Relaxed structures from a DFT study of interstitial Ag in Bi3SbTe6 (R-3m)

They can include metastable forms and reference structures, such as a clean host or a free molecule. Learned potentials proposed many of the starting structures, and made any amorphous part.

A periodic cell (AgBi18Sb6Te36, charge +1), relaxed in r2SCAN+rVV10 with forces of up to 0.12 eV/Å left:
61
Lattice="-4.3691 -2.5225 -10.4233 8.7383 5.045 -10.4233 0 -15.1351 0" pbc="T T T"
Sb 4.348 -7.565 -18.785
Bi 4.413 -0.045 -18.836
Te 2.172 -13.88 -17.181
Te 4.365 -10.023 -17.077
Te 2.242 -6.325 -17.088
Te 4.37 -2.525 -17.029
Te 4.375 -12.607 -14.25
Te 2.242 -8.801 -14.199
Te 6.501 -8.79 -14.194
Te 0.006 -5.051 -14.244
Te 4.363 -5.106 -14.183
Te 6.603 -1.226 -14.202
Te -0.024 -12.657 -14.113
Te 2.137 -1.257 -14.112
Bi 2.231 -11.336 -12.461
Bi 0.024 -7.565 -12.491
Sb 4.38 -7.548 -12.48
Bi 6.571 -3.765 -12.494
Bi 4.405 0.035 -12.46
Bi 6.566 3.79 -12.498
Bi -2.221 -11.341 -12.433
Bi -2.166 -3.843 -12.44
Bi 2.18 -3.822 -12.436
Sb -0.023 -0.012 -12.311
Te -2.196 -13.879 -10.412
Te 0.002 -10.095 -10.425
Te 4.38 -10.082 -10.435
Te -2.167 -6.338 -10.425
Te 2.186 -6.306 -10.426
Te 6.539 -6.274 -10.424
Te -0.009 -2.529 -10.413
Te 4.369 -2.516 -10.425
Te 2.185 1.263 -10.423
Te 6.566 1.268 -10.437
Sb 4.392 2.535 -8.535
Bi -0.035 -12.647 -8.388
Bi -2.203 -8.847 -8.357
Bi 2.19 -8.79 -8.416
Bi 6.538 -8.768 -8.412
Sb -0.009 -5.065 -8.365
Bi 4.346 -5.047 -8.358
Bi -2.194 -1.269 -8.352
Bi 2.139 -1.277 -8.389
Bi 6.59 -1.272 -8.416
Te 2.232 -11.352 -6.736
Te 0.006 -7.509 -6.665
Te -2.13 -3.822 -6.656
Te 4.392 0.048 -6.738
Te -2.234 -11.384 -6.647
Te 4.365 -7.56 -6.607
Te 2.131 -3.811 -6.649
Te -0.005 -0.005 -6.599
Ag 4.373 -12.607 -5.22
Te 0 -10.088 -3.82
Te 2.127 -6.286 -3.759
Te 0.008 -2.588 -3.771
Te 2.203 -13.862 -3.667
Sb 0.021 -5.044 -2.06
Bi -0.042 -12.569 -2.013
Te 0 -7.567 -0.001
Te 0.002 0 -0.002

A periodic cell (AgBi18Sb6Te36, charge -1), relaxed in r2SCAN+rVV10:
61
Lattice="-4.3691 -2.5225 -10.4233 8.7383 5.045 -10.4233 0 -15.1351 0" pbc="T T T"
Bi 4.398 0.002 -18.944
Sb 4.352 -7.589 -18.79
Te 2.129 -13.875 -17.178
Te 4.352 -10.023 -17.07
Te 2.22 -6.328 -17.053
Te 4.387 -2.52 -17.093
Ag 4.366 0.015 -15.66
Te 0.043 -5.06 -14.291
Te 0.011 -12.682 -14.191
Te 2.25 -8.828 -14.199
Te 6.543 -8.819 -14.249
Te 4.398 -5.12 -14.225
Te 4.361 2.515 -14.2
Te 2.143 -1.233 -14.129
Te 6.593 -1.246 -14.112
Bi -2.169 -11.343 -12.519
Bi 0.047 -7.559 -12.528
Sb 4.367 -7.535 -12.472
Bi -2.146 -3.79 -12.47
Bi 2.203 -3.831 -12.485
Bi 6.589 3.8 -12.495
Sb -0.059 -15.1 -12.398
Bi 2.177 -11.316 -12.407
Bi 6.581 -3.804 -12.43
Bi 4.342 0.006 -12.317
Te -2.197 -13.86 -10.426
Te 2.146 -13.862 -10.397
Te 0.004 -10.092 -10.43
Te 4.374 -10.089 -10.426
Te -2.151 -6.316 -10.444
Te 2.212 -6.329 -10.444
Te 6.558 -6.309 -10.434
Te 0.009 -2.528 -10.429
Te 4.348 -2.546 -10.393
Te 8.73 -2.515 -10.426
Te 6.548 1.267 -10.424
Sb 0.092 -5.085 -8.466
Bi -2.188 -16.362 -8.368
Sb 4.331 -12.616 -8.417
Bi -2.165 -8.877 -8.433
Bi 6.515 -8.799 -8.435
Bi 6.518 -1.263 -8.379
Bi 2.142 -1.248 -8.381
Bi -0.055 -12.623 -8.331
Bi 2.162 -8.834 -8.324
Bi 4.355 -5.085 -8.337
Te -0.017 -7.491 -6.652
Te -2.138 -3.824 -6.721
Te 2.137 -3.803 -6.679
Te 4.35 0.084 -6.667
Te -2.263 -11.361 -6.619
Te 2.197 -11.373 -6.627
Te 4.346 -7.578 -6.561
Te -0.04 -15.122 -6.549
Te 0.005 -10.069 -3.859
Te 2.153 -6.277 -3.804
Te 0.024 -2.599 -3.758
Te 2.246 1.281 -3.753
Bi 0.01 -12.58 -2.108
Sb 0.036 -5.031 -1.997
Te 0.019 -15.108 -0.036

A periodic cell (AgBi18Sb6Te36, atomic moments summing to 0.6 μB), relaxed in r2SCAN+rVV10:
61
Lattice="-4.3691 -2.5225 -10.4233 8.7383 5.045 -10.4233 0 -15.1351 0" pbc="T T T"
Bi 4.396 0.002 -18.942
Sb 4.349 -7.575 -18.803
Te 2.136 -13.889 -17.169
Te 4.363 -10.018 -17.091
Te 2.232 -6.331 -17.079
Te 4.383 -2.53 -17.092
Ag 4.371 0.009 -15.644
Te 0.024 -5.048 -14.265
Te 0.001 -12.679 -14.178
Te 4.359 -12.602 -14.187
Te 2.249 -8.816 -14.186
Te 6.509 -8.806 -14.204
Te 4.379 -5.117 -14.186
Te 2.116 -1.236 -14.12
Te 6.598 -1.246 -14.111
Bi -2.18 -11.339 -12.499
Bi 0.034 -7.558 -12.517
Sb 4.383 -7.554 -12.464
Bi -2.154 -3.779 -12.483
Bi 2.191 -3.825 -12.463
Bi 6.586 3.796 -12.473
Sb -0.049 -15.095 -12.4
Bi 2.17 -11.323 -12.414
Bi 6.58 -3.814 -12.43
Bi 4.346 0.001 -12.331
Te -2.16 -6.312 -10.45
Te -2.198 -13.856 -10.425
Te 2.155 -13.867 -10.401
Te -0.001 -10.089 -10.427
Te 4.377 -10.098 -10.424
Te 2.205 -6.329 -10.435
Te 6.556 -6.309 -10.429
Te 0.002 -2.524 -10.427
Te 4.359 -2.541 -10.403
Te 8.73 -2.511 -10.429
Te 6.552 1.264 -10.425
Sb 0.058 -5.084 -8.458
Bi -2.19 -16.358 -8.39
Sb 4.334 -12.631 -8.419
Bi -2.169 -8.86 -8.434
Bi 2.179 -8.842 -8.35
Bi 6.526 -8.799 -8.425
Bi 2.152 -1.263 -8.372
Bi 6.524 -1.265 -8.389
Bi -0.039 -12.622 -8.34
Bi 4.36 -5.083 -8.347
Te -2.251 -11.367 -6.655
Te 2.226 -11.382 -6.655
Te -0.002 -7.5 -6.677
Te -2.113 -3.812 -6.732
Te 2.13 -3.82 -6.682
Te 4.361 0.07 -6.674
Te -0.022 -15.133 -6.589
Te 4.363 -7.58 -6.59
Te 2.246 -13.836 -3.754
Te 0.003 -10.069 -3.841
Te 2.136 -6.274 -3.777
Te 0.009 -2.592 -3.757
Bi 0.009 -12.576 -2.095
Sb 0.035 -5.024 -2.003
Te 0.013 -15.112 -0.028

A periodic cell (AgBi18Sb6Te36, charge +1), relaxed in r2SCAN+rVV10 with forces of up to 0.21 eV/Å left:
61
Lattice="-4.3691 -2.5225 -10.4233 8.7383 5.045 -10.4233 0 -15.1351 0" pbc="T T T"
Sb 4.404 -7.58 -18.895
Bi 4.351 0.049 -18.823
Te 2.263 -6.355 -17.168
Te 2.122 -13.873 -17.096
Te 4.371 -9.99 -17.094
Te 4.375 -2.5 -17.083
Ag 2.067 -3.873 -15.679
Te 0 -12.668 -14.179
Te 4.373 -12.594 -14.248
Te 2.233 -8.783 -14.157
Te 6.482 -8.772 -14.177
Te 6.61 -1.203 -14.183
Te -0.054 -5.053 -14.149
Te 4.353 -5.109 -14.133
Te 2.104 -1.215 -14.129
Bi -2.177 -11.345 -12.499
Bi 2.209 -11.347 -12.474
Bi 6.547 -11.312 -12.493
Bi 6.58 -3.749 -12.466
Bi 4.396 0.04 -12.463
Sb -0.006 -15.092 -12.415
Bi 0.002 -7.601 -12.41
Sb 4.37 -7.57 -12.409
Bi -2.219 -3.725 -12.403
Bi 2.156 -3.783 -12.343
Te -2.175 -13.865 -10.426
Te 2.19 -13.861 -10.417
Te 0 -10.099 -10.417
Te 4.359 -10.062 -10.417
Te 8.717 -10.049 -10.408
Te -2.193 -6.288 -10.412
Te 2.173 -6.307 -10.41
Te 6.548 -6.285 -10.429
Te -0.014 -2.494 -10.401
Te 4.36 -2.508 -10.43
Te 6.55 1.304 -10.431
Bi 6.573 -1.232 -8.517
Bi 0.003 -12.632 -8.355
Sb 4.366 -12.548 -8.448
Bi -2.174 -8.838 -8.4
Bi 6.518 -8.785 -8.352
Bi 4.323 -5.056 -8.395
Sb -0.03 -5.035 -8.376
Bi 2.149 -1.259 -8.373
Bi -2.198 -16.379 -8.342
Bi 2.167 -8.824 -8.341
Te -2.246 -11.377 -6.685
Te 2.251 -11.366 -6.664
Te -0.014 -7.488 -6.654
Te 2.123 -3.801 -6.661
Te 4.366 0.112 -6.718
Te 0.002 -15.129 -6.585
Te 4.346 -7.542 -6.59
Te -2.132 -3.8 -6.65
Te -0.004 -10.066 -3.832
Te 2.125 -6.254 -3.754
Te 2.245 -13.825 -3.738
Te -0.001 -2.556 -3.748
Bi 0.002 -12.562 -2.064
Sb 0.021 -5.006 -2.044
Te 0.01 -7.559 -0.018

A periodic cell (AgBi18Sb6Te36, atomic moments summing to 0.5 μB), relaxed in r2SCAN+rVV10:
61
Lattice="-4.3691 -2.5225 -10.4233 8.7383 5.045 -10.4233 0 -15.1351 0" pbc="T T T"
Te 4.355 -4.998 -20.824
Sb 4.367 -7.542 -18.819
Bi 4.377 0.007 -18.782
Te 2.143 -13.877 -17.103
Te 4.383 -10.003 -17.099
Te 2.245 -6.3 -17.099
Te 4.373 -2.493 -17.014
Te 4.396 -12.568 -14.274
Te 0.026 -5 -14.276
Te 2.268 -8.759 -14.189
Te 6.526 -8.764 -14.195
Te 4.387 -5.061 -14.196
Te 2.136 -1.179 -14.209
Te 6.624 -1.187 -14.185
Te -0.015 -12.645 -14.116
Bi 2.228 -11.306 -12.479
Bi 6.593 -11.322 -12.518
Bi 0.042 -7.513 -12.495
Sb 4.407 -7.515 -12.472
Bi -2.137 -3.753 -12.509
Bi 2.206 -3.723 -12.519
Bi 4.392 0.067 -12.516
Bi 6.539 -3.717 -12.437
Sb 0.043 -0.001 -12.394
Bi -2.207 -11.333 -12.331
Te 4.412 -10.065 -10.463
Te 2.206 -6.239 -10.471
Te -2.171 -13.867 -10.402
Te 2.192 -13.828 -10.431
Te 0.014 -10.052 -10.436
Te -2.163 -6.284 -10.436
Te 6.571 -6.273 -10.433
Te -4.33 -2.522 -10.436
Te 0.019 -2.483 -10.436
Te 4.363 -2.451 -10.432
Te 6.571 1.295 -10.437
Bi 2.24 -8.768 -8.539
Sb -0.008 -4.965 -8.475
Sb 4.409 2.516 -8.469
Bi -2.171 -16.381 -8.351
Bi -0.005 -12.594 -8.385
Bi -2.202 -8.801 -8.385
Bi 6.6 -8.827 -8.429
Bi 4.376 -4.969 -8.433
Bi 2.169 -1.218 -8.352
Bi 6.548 -1.217 -8.347
Te 0.04 -7.454 -6.754
Te -2.23 -11.35 -6.678
Te 2.278 -11.318 -6.747
Te 4.414 -7.519 -6.699
Te -2.104 -3.792 -6.664
Te 2.139 -3.781 -6.681
Te 4.377 0.113 -6.658
Te 0.004 -15.101 -6.59
Ag 2.187 -8.778 -5.215
Te 2.263 -13.807 -3.761
Te -0.013 -10.069 -3.751
Te 0.023 -2.564 -3.78
Te 2.122 -6.261 -3.7
Bi 0.028 -12.617 -2.019
Sb -0.012 -4.962 -1.965

A periodic cell (AgBi18Sb6Te36, charge +1), relaxed in r2SCAN+rVV10:
61
Lattice="-4.3691 -2.5225 -10.4233 8.7383 5.045 -10.4233 0 -15.1351 0" pbc="T T T"
Te 4.367 -5.002 -20.833
Sb 4.365 -7.546 -18.804
Bi 4.386 -0.004 -18.793
Te 2.158 -13.871 -17.116
Te 4.384 -10.002 -17.091
Te 2.246 -6.296 -17.094
Te 4.387 -2.491 -17.011
Te 4.379 -12.567 -14.274
Te 0.025 -5.016 -14.283
Te 2.255 -8.761 -14.198
Te 6.529 -8.765 -14.202
Te 4.391 -5.062 -14.197
Te 2.133 -1.183 -14.194
Te 6.609 -1.193 -14.177
Te -0.006 -12.657 -14.145
Bi 2.231 -11.302 -12.478
Bi 6.582 -11.326 -12.517
Bi 0.045 -7.508 -12.485
Sb 4.407 -7.52 -12.486
Bi -2.133 -3.769 -12.502
Bi 2.197 -3.731 -12.518
Bi 4.383 0.075 -12.502
Bi -2.203 -11.334 -12.351
Bi 6.546 -3.718 -12.44
Sb 0.016 0.008 -12.415
Te 4.403 -10.065 -10.454
Te 2.203 -6.249 -10.459
Te -2.169 -13.856 -10.411
Te 2.195 -13.83 -10.433
Te 0.014 -10.051 -10.434
Te -2.167 -6.278 -10.435
Te 6.571 -6.271 -10.434
Te -4.338 -2.512 -10.435
Te 0.018 -2.484 -10.436
Te 4.37 -2.463 -10.432
Te 6.568 1.298 -10.434
Bi 2.237 -8.772 -8.516
Sb 0.015 -4.973 -8.459
Bi -2.164 -16.374 -8.353
Bi -0.011 -12.595 -8.388
Bi -2.205 -8.805 -8.386
Bi 6.594 -8.822 -8.426
Bi 4.375 -4.974 -8.428
Bi 2.168 -1.203 -8.364
Bi 6.559 -1.211 -8.351
Sb 4.409 2.544 -8.45
Te -2.223 -11.347 -6.67
Te 2.28 -11.335 -6.722
Te 4.411 -7.517 -6.672
Te 0.034 -7.443 -6.731
Te -2.102 -3.786 -6.679
Te 2.152 -3.77 -6.694
Te 4.386 0.116 -6.673
Te 0.01 -15.089 -6.591
Ag 2.192 -8.781 -5.217
Te 2.251 -13.817 -3.754
Te -0.009 -10.072 -3.77
Te 0.017 -2.564 -3.768
Te 2.114 -6.244 -3.716
Bi 0.031 -12.613 -2.018
Sb -0.017 -4.99 -1.986

A periodic cell (AgBi18Sb6Te36, charge +1), relaxed in r2SCAN+rVV10:
61
Lattice="-4.3691 -2.5225 -10.4233 8.7383 5.045 -10.4233 0 -15.1351 0" pbc="T T T"
Sb 4.336 -7.575 -18.83
Bi 4.359 -0.028 -18.824
Te 2.123 -13.906 -17.144
Te 4.359 -10.029 -17.121
Te 2.225 -6.327 -17.124
Te 4.356 -2.524 -17.05
Te 4.36 -12.597 -14.291
Te -0.007 -5.046 -14.295
Te 2.236 -8.792 -14.219
Te 6.494 -8.789 -14.219
Te 4.365 -5.096 -14.222
Te 2.102 -1.216 -14.215
Te 6.594 -1.219 -14.199
Te -0.008 -12.704 -14.149
Bi 2.215 -11.327 -12.491
Bi 0.022 -7.541 -12.505
Sb 4.385 -7.542 -12.509
Bi -2.166 -3.798 -12.522
Bi 2.174 -3.765 -12.542
Bi 6.521 -3.745 -12.463
Bi 4.356 0.043 -12.526
Bi 6.558 3.783 -12.537
Bi -2.217 -11.361 -12.365
Sb -0.006 -0.034 -12.425
Te 2.172 -13.865 -10.459
Te -0.008 -10.083 -10.456
Te 4.382 -10.091 -10.476
Te -2.19 -6.311 -10.46
Te 2.174 -6.283 -10.476
Te 6.546 -6.3 -10.457
Te -0.009 -2.524 -10.458
Te 4.346 -2.496 -10.463
Te 6.546 1.267 -10.465
Te -2.195 -13.892 -10.44
Te 8.713 -2.51 -10.441
Bi 6.571 -8.854 -8.453
Bi 2.204 -8.806 -8.543
Sb -0.018 -5.014 -8.482
Bi 4.342 -4.997 -8.46
Sb 4.389 2.512 -8.497
Bi -0.046 -12.632 -8.424
Bi -2.233 -8.837 -8.415
Bi -2.193 -1.275 -8.381
Bi 2.144 -1.239 -8.396
Bi 6.529 -1.245 -8.387
Te 2.256 -11.395 -6.763
Te 0 -7.479 -6.758
Te -2.249 -11.38 -6.697
Te 4.39 -7.543 -6.712
Te -2.128 -3.824 -6.704
Te 2.113 -3.809 -6.719
Te 4.36 0.089 -6.713
Te -0.015 -15.127 -6.628
Ag 2.213 -8.869 -5.254
Te -0.033 -10.099 -3.784
Te -0.01 -2.595 -3.792
Te 2.234 1.29 -3.777
Te 2.102 -6.275 -3.74
Bi 0.005 -12.643 -2.045
Sb -0.03 -5.02 -2.017
Te 0.004 -0.016 -0.035

A periodic cell (AgBi36Sb12Te72, atomic moments summing to 0.6 μB), relaxed in r2SCAN+rVV10:
121
Lattice="-4.3691 -12.6126 10.4233 -13.1074 2.5225 10.4233 -13.1074 -2.5225 -10.4233" pbc="T T T"
Te -13.114 -2.522 -10.407
Te -15.374 -3.826 -6.661
Te -13.102 -2.508 -3.852
Te -15.357 -6.27 -3.766
Te -17.477 -2.579 -3.757
Te -8.72 -2.57 -3.78
Bi -15.321 -8.852 -2.079
Bi -13.117 -5.032 -2.088
Sb -8.732 -5.046 -2.053
Bi -15.288 -1.267 -2.066
Bi -10.935 -1.26 -2.096
Bi -6.54 -1.276 -2.054
Sb -17.481 -5.042 -2.011
Bi -19.678 -1.268 -2.048
Te -19.668 -11.355 0.019
Te -15.298 -11.353 -0.009
Te -21.842 -7.561 0.036
Te -17.478 -7.567 -0.002
Te -13.111 -7.567 -0.039
Te -24.033 -3.78 0.033
Te -19.655 -3.778 0.007
Te -15.285 -3.774 -0.021
Te -10.918 -3.772 -0.043
Te -6.558 -3.788 -0.007
Te -21.846 0.001 -0.001
Te -8.738 0 -0.001
Te -4.378 -0.005 0.021
Bi -10.912 -6.296 1.875
Bi -15.276 -13.861 2.043
Sb -17.472 -10.088 2.012
Bi -13.127 -10.101 2.007
Bi -15.312 -6.307 2.008
Bi -6.543 -6.315 2.005
Sb -21.837 -2.505 2.016
Bi -17.458 -2.511 2.04
Sb -13.096 -2.473 1.953
Bi -8.75 -2.499 2.005
Sb -4.374 -2.513 2.024
Bi -19.666 -13.863 2.063
Bi -21.836 -10.099 2.086
Bi -24.041 -6.284 2.086
Bi -19.632 -6.277 2.075
Bi -26.213 -2.523 2.065
Te -15.349 -8.86 3.734
Te -10.866 -8.882 3.679
Te -6.634 -8.873 3.729
Te -13.119 -4.977 3.678
Te -19.711 -1.283 3.74
Te -15.218 -1.288 3.726
Te -11 -1.299 3.73
Te -17.476 -12.553 3.754
Te -13.105 -12.605 3.802
Te -24.099 -8.869 3.774
Te -19.597 -8.856 3.763
Te -21.84 -4.98 3.769
Te -17.46 -5.037 3.813
Te -8.746 -5.047 3.761
Te -4.405 -4.996 3.764
Te -23.974 -1.286 3.754
Te -6.524 -1.311 3.756
Te -21.851 -12.622 3.853
Te -26.228 -5.043 3.852
Ag -10.936 -6.297 5.214
Te -21.829 -7.567 6.568
Te -4.386 -7.567 6.605
Te -23.959 -3.74 6.647
Te -19.695 -3.739 6.647
Te -17.465 0.007 6.602
Te -8.742 -0.001 6.618
Te -24.086 -11.32 6.665
Te -19.583 -11.306 6.657
Te -15.321 -11.298 6.663
Te -10.854 -11.313 6.685
Te -6.62 -11.322 6.69
Te -26.218 -7.632 6.654
Te -17.439 -7.615 6.657
Te -13.107 -7.564 6.664
Te -8.733 -7.632 6.738
Te -15.22 -3.739 6.687
Te -10.983 -3.724 6.74
Te -6.495 -3.744 6.69
Te -13.112 -0.063 6.697
Bi -24.018 -6.325 8.334
Bi -19.659 -6.323 8.329
Sb -26.223 -10.106 8.408
Bi -21.848 -10.084 8.357
Sb -17.473 -10.098 8.396
Bi -13.098 -10.113 8.418
Bi -4.386 -10.094 8.382
Bi -15.306 -6.293 8.419
Bi -6.539 -6.302 8.409
Bi -17.479 -2.506 8.371
Bi -8.719 -2.504 8.414
Bi -15.306 1.248 8.393
Bi -10.921 1.244 8.394
Sb -8.749 -10.139 8.46
Bi -10.935 -6.312 8.547
Sb -13.149 -2.514 8.458
Te -21.84 -12.607 10.407
Te -17.469 -12.605 10.398
Te -24.029 -8.827 10.391
Te -19.655 -8.825 10.397
Te -15.292 -8.824 10.429
Te -21.83 -5.053 10.378
Te -17.478 -5.044 10.423
Te -15.298 -1.263 10.444
Te -10.924 -8.841 10.46
Te -13.125 -5.032 10.466
Sb -21.809 -7.575 12.384
Bi -24.034 -11.33 12.451
Bi -19.648 -11.332 12.451
Bi -15.305 -11.334 12.473
Bi -10.91 -11.348 12.517
Bi -17.475 -7.58 12.475
Sb -13.113 -7.566 12.473
Bi -15.293 -3.763 12.514
Te -21.844 -10.024 14.147
Te -17.486 -10.095 14.241
Te -13.127 -10.041 14.2
Te -15.255 -6.348 14.195
Te -15.242 -8.802 17.107

A periodic cell (AgBi36Sb12Te72, charge +1), relaxed in r2SCAN+rVV10:
121
Lattice="-4.3691 -12.6126 10.4233 -13.1074 2.5225 10.4233 -13.1074 -2.5225 -10.4233" pbc="T T T"
Te -15.335 -3.811 -6.7
Te -17.464 -2.588 -3.751
Te -13.102 -2.518 -3.785
Te -15.338 -6.256 -3.737
Te -10.88 -6.281 -3.655
Te -8.744 -2.556 -3.639
Bi -15.295 -8.831 -2.053
Sb -17.467 -5.053 -2.052
Bi -19.666 -1.263 -2.074
Bi -13.124 -5.006 -2
Bi -15.287 -1.262 -2.039
Bi -10.973 -1.249 -1.989
Bi -6.513 -1.248 -1.989
Sb -8.741 -5.042 -1.808
Te -15.286 -11.335 -0.024
Te -17.461 -7.569 -0.023
Te -13.102 -7.564 0.005
Te -8.74 -7.562 0.03
Te -19.666 -3.78 -0.028
Te -15.29 -3.782 0
Te -10.919 -3.785 0.031
Te -6.56 -3.787 0.029
Te -13.124 0.003 0.025
Te -8.741 -0.001 0.026
Sb -21.844 -2.522 1.808
Bi -19.653 -13.847 2.028
Bi -15.273 -13.817 1.99
Bi -21.84 -10.094 2.023
Sb -17.471 -10.081 1.994
Bi -13.109 -10.091 2.039
Bi -24.071 -6.319 1.99
Bi -19.612 -6.319 1.99
Bi -15.299 -6.304 2.037
Bi -26.228 -2.551 1.996
Bi -17.458 -2.561 1.998
Sb -4.349 -2.503 2.046
Bi -10.92 -6.303 2.075
Bi -6.552 -6.3 2.079
Sb -13.116 -2.511 2.054
Bi -8.735 -2.52 2.081
Te -21.841 -5.007 3.638
Te -23.991 -1.271 3.643
Te -17.462 -12.53 3.717
Te -24.088 -8.858 3.713
Te -19.59 -8.858 3.713
Te -15.357 -8.865 3.731
Te -4.353 -4.968 3.749
Te -19.7 -1.281 3.651
Te -15.246 -1.308 3.736
Te -21.828 -12.597 3.791
Te -13.111 -12.609 3.788
Te -10.872 -8.871 3.757
Te -6.611 -8.869 3.76
Te -26.198 -5.039 3.783
Te -17.482 -5.048 3.785
Te -13.122 -4.978 3.751
Te -8.739 -5.044 3.827
Te -10.99 -1.289 3.761
Te -6.481 -1.283 3.751
Ag -21.839 -2.518 5.208
Te -21.84 -7.567 6.633
Te -13.125 -7.583 6.632
Te -4.364 -7.565 6.611
Te -17.492 -0.007 6.643
Te -8.74 0 6.598
Te -24.084 -11.308 6.667
Te -19.596 -11.314 6.691
Te -15.366 -11.323 6.711
Te -10.866 -11.324 6.707
Te -6.624 -11.318 6.69
Te -17.494 -7.651 6.708
Te -26.197 -7.632 6.684
Te -8.744 -7.645 6.691
Te -15.248 -3.754 6.702
Te -10.997 -3.762 6.675
Te -6.488 -3.754 6.667
Te -13.126 -0.076 6.678
Te -19.7 -3.773 6.781
Bi -8.743 -2.524 8.344
Bi -10.926 1.256 8.346
Sb -26.218 -10.08 8.369
Bi -21.845 -10.087 8.38
Sb -17.484 -10.1 8.43
Bi -13.115 -10.087 8.399
Sb -8.742 -10.091 8.419
Bi -4.374 -10.077 8.373
Bi -19.681 -6.361 8.434
Bi -24.006 -6.344 8.421
Bi -15.301 -6.334 8.395
Bi -10.941 -6.326 8.383
Bi -6.544 -6.319 8.373
Bi -17.463 -2.495 8.431
Sb -13.13 -2.541 8.382
Bi -15.307 1.259 8.385
Te -26.216 -12.615 10.394
Te -21.85 -12.613 10.416
Te -8.726 -12.605 10.436
Te -24.029 -8.826 10.423
Te -19.669 -8.841 10.448
Te -15.301 -8.834 10.433
Te -10.923 -8.83 10.424
Te -6.547 -8.826 10.409
Te -13.121 -5.051 10.415
Te -17.482 -5.049 10.445
Te -8.736 -5.046 10.397
Te -15.292 -1.261 10.426
Te -10.918 -1.259 10.395
Bi -24.055 -11.308 12.422
Sb -13.104 -7.57 12.426
Bi -19.661 -11.346 12.475
Bi -15.302 -11.339 12.475
Bi -10.907 -11.333 12.467
Sb -21.841 -7.573 12.478
Bi -17.472 -7.579 12.474
Bi -15.279 -3.782 12.466
Te -17.485 -10.091 14.234
Te -21.865 -10.022 14.161
Te -13.102 -10.013 14.159
Te -15.222 -6.342 14.158
Te -15.235 -8.787 17.089
Te -17.472 -10.088 20.825

A periodic cell (AgBi36Sb12Te72, charge +1), relaxed in r2SCAN+rVV10:
121
Lattice="-4.3691 -12.6126 10.4233 -13.1074 2.5225 10.4233 -13.1074 -2.5225 -10.4233" pbc="T T T"
Te -13.115 -2.522 -10.408
Te -15.369 -3.825 -6.656
Te -15.353 -6.272 -3.771
Te -17.473 -2.58 -3.758
Te -8.722 -2.572 -3.779
Te -13.104 -2.51 -3.847
Bi -15.325 -8.852 -2.081
Bi -13.119 -5.029 -2.085
Sb -8.736 -5.044 -2.06
Bi -15.288 -1.265 -2.063
Bi -10.938 -1.257 -2.091
Bi -6.543 -1.28 -2.056
Sb -17.483 -5.042 -2.028
Bi -19.677 -1.267 -2.048
Te -19.666 -11.353 0.023
Te -15.301 -11.353 -0.005
Te -21.843 -7.564 0.032
Te -17.478 -7.568 -0.001
Te -13.112 -7.567 -0.032
Te -24.035 -3.781 0.027
Te -19.654 -3.78 0.004
Te -15.287 -3.775 -0.021
Te -10.918 -3.769 -0.039
Te -6.557 -3.784 -0.007
Te -21.847 0.001 0
Te -8.739 0 0
Te -4.378 -0.004 0.015
Bi -10.913 -6.299 1.874
Bi -15.276 -13.863 2.047
Sb -17.47 -10.091 2.031
Bi -13.129 -10.107 2.01
Bi -15.309 -6.309 2.013
Bi -6.548 -6.324 2.009
Sb -21.836 -2.509 2.028
Bi -17.455 -2.515 2.043
Sb -13.089 -2.471 1.972
Bi -8.752 -2.501 2.012
Sb -4.377 -2.524 2.044
Bi -19.667 -13.866 2.063
Bi -21.833 -10.103 2.085
Bi -24.038 -6.285 2.084
Bi -19.629 -6.281 2.079
Bi -26.214 -2.525 2.064
Te -15.347 -8.86 3.741
Te -10.867 -8.88 3.686
Te -6.625 -8.87 3.74
Te -13.125 -4.969 3.69
Te -19.712 -1.285 3.744
Te -15.225 -1.289 3.739
Te -10.993 -1.299 3.745
Te -21.849 -12.621 3.849
Te -17.48 -12.554 3.76
Te -13.107 -12.603 3.807
Te -24.097 -8.866 3.774
Te -19.601 -8.858 3.77
Te -26.225 -5.042 3.848
Te -21.845 -4.979 3.768
Te -17.461 -5.038 3.816
Te -8.735 -5.041 3.76
Te -4.404 -4.995 3.765
Te -23.978 -1.291 3.756
Te -6.525 -1.314 3.765
Ag -10.931 -6.301 5.213
Te -21.834 -7.57 6.577
Te -4.387 -7.571 6.604
Te -23.964 -3.744 6.648
Te -19.699 -3.743 6.646
Te -17.466 0.005 6.598
Te -8.741 -0.004 6.618
Te -24.084 -11.317 6.665
Te -19.587 -11.308 6.656
Te -15.322 -11.298 6.658
Te -10.856 -11.313 6.683
Te -6.618 -11.32 6.688
Te -26.214 -7.633 6.655
Te -17.444 -7.617 6.659
Te -13.115 -7.571 6.664
Te -8.727 -7.641 6.73
Te -15.224 -3.742 6.684
Te -10.981 -3.731 6.734
Te -6.499 -3.746 6.683
Te -13.111 -0.067 6.696
Bi -24.022 -6.325 8.338
Bi -19.662 -6.323 8.333
Sb -26.225 -10.103 8.396
Bi -21.847 -10.085 8.36
Sb -17.471 -10.089 8.379
Bi -13.097 -10.111 8.414
Bi -4.39 -10.092 8.383
Bi -15.301 -6.287 8.415
Bi -6.541 -6.301 8.406
Bi -17.485 -2.506 8.368
Bi -8.718 -2.502 8.413
Bi -15.309 1.25 8.389
Bi -10.922 1.246 8.392
Sb -8.757 -10.138 8.451
Bi -10.935 -6.312 8.549
Sb -13.152 -2.513 8.452
Te -21.839 -12.608 10.412
Te -17.469 -12.607 10.407
Te -24.026 -8.827 10.398
Te -19.653 -8.826 10.407
Te -15.294 -8.829 10.432
Te -21.832 -5.048 10.383
Te -17.478 -5.044 10.424
Te -15.3 -1.264 10.438
Te -10.927 -8.845 10.461
Te -13.124 -5.041 10.461
Sb -21.804 -7.576 12.394
Bi -10.906 -11.355 12.514
Bi -24.035 -11.332 12.457
Bi -19.646 -11.335 12.459
Bi -15.304 -11.333 12.48
Bi -17.47 -7.583 12.479
Sb -13.111 -7.569 12.483
Bi -15.291 -3.764 12.514
Te -17.487 -10.093 14.249
Te -21.847 -10.018 14.153
Te -13.123 -10.041 14.2
Te -15.255 -6.345 14.199
Te -15.245 -8.801 17.103
